Computed values

SrMg4Cu (Pmma) was studied in DFT-r2SCAN, where its L* equals 90, its redness (a*) equals -2, its CIE 1976 b* coordinate equals 0.00 and its CIE 1976 a,b chroma equals 2.

Within DFT-r2SCAN, Y4CTe2Se (P2/m) is found to have a L* of 61, a redness (a*) of 1, a CIE 1976 b* coordinate of 4 and a CIE 1976 a,b chroma of 5.

Within DFT-r2SCAN, Y4NiRh3 (Pmmm) is found to have a L* of 72, a redness (a*) of 8, a CIE 1976 b* coordinate of 7 and a CIE 1976 a,b chroma of 11.

CaIr2GeSi (I4mm) was studied in DFT-r2SCAN, where its L* equals 72, its redness (a*) equals -4, its CIE 1976 b* coordinate equals 8 and its CIE 1976 a,b chroma equals 9.

TaNbMoMn (F-43m) was studied in DFT-r2SCAN, where its L* equals 80, its redness (a*) equals -1, its CIE 1976 b* coordinate equals -3 and its CIE 1976 a,b chroma equals 4.

YbPt4Hg (F-43m) was studied in DFT-r2SCAN, where its L* equals 79, its redness (a*) equals -4, its CIE 1976 b* coordinate equals 0.00 and its CIE 1976 a,b chroma equals 4.

Within DFT-r2SCAN, YPt5Sn2 (Immm) is found to have a L* of 78, a redness (a*) of 0.00, a CIE 1976 b* coordinate of 3 and a CIE 1976 a,b chroma of 3.

TaMn2FeC (P4/mmm) was studied in DFT-r2SCAN, where its L* equals 79, its redness (a*) equals -2, its CIE 1976 b* coordinate equals 1 and its CIE 1976 a,b chroma equals 2.